[r2SCAN] CaF6Ge2 (C2/c, no. 15): elastic constant (C11) = 39.9 GPa, elastic constant (C12) = 11.3 GPa, elastic constant (C13) = -10.3 GPa, elastic constant (C22) = 8.5 GPa, elastic constant (C23) = -1.5 GPa, elastic constant (C33) = 14.7 GPa
[r2SCAN] skutterudite P12Ru4Y: mean Bader charge (Y) = 1.90 e, mean Bader charge (Ru) = 0.04 e, mean Bader charge (P) = -0.17 e
[HSE06] Cs2KRhF6 (Fm-3m): calculated least direct gap = 4.64 eV, calculated band gap with spin-orbit coupling = 4.53 eV, calculated least direct gap with spin-orbit coupling = 4.53 eV
[r2SCAN] MgPdSn3 (C2/m): electrons per atom (filled shells, Pd 4d) = 9.4, band centre from the Fermi level (filled shells, Pd 4d) = -3.80 eV, electrons per atom (filled shells, Sn 5s) = 1.6, band centre from the Fermi level (filled shells, Sn 5s) = -7.00 eV, electrons per atom (filled shells, Sn 5p) = 2.6, band centre from the Fermi level (filled shells, Sn 5p) = -3.12 eV
[r²SCAN with spin–orbit coupling] Be4ClH7 (Pmn21, no. 31): valence spin splitting = 0.00 meV, conduction spin splitting = 0.00 meV
[r2SCAN] Ca2PdAu6 (P-3m1): quadrupole coupling size (Pd) = 122 MHz, highest NQR line (Pd) = 36.5 MHz
[r2SCAN] Cs3CmF6 (P21/c, no. 14): other spins edge below the valence band top = 2.60 eV, other spins edge above the conduction band bottom = 0.12 eV
[r²SCAN+rVV10] Br6NaPuSn (P-31c, no. 163): energy above hull = 45 meV/atom, cohesive energy = 3.40 eV/atom, density = 4.85 g/cm³, formation energy with spin-orbit coupling = -1.475 eV/atom